Simulation summary

HSE gives KSmTe2 (R-3m) a heat of formation of -1.6 eV per atom.